{"compound": "VScCa2O6", "space_group": "P21/c", "method": "r2SCAN shifted to the HSE06 gap", "photon energy hν at the 1 per micron onset of direct absorption [eV]": 3.19, "calculated absorption onset relative to the band gap [eV]": 0.09, "photon energy hν at the 10 per micron onset of direct absorption [eV]": 3.35, "coefficient of direct absorption for 589 nm light [per μm]": 0.00, "photovoltaic efficiency limit of a 0.5 μm film from direct optical transitions [%]": 2.9}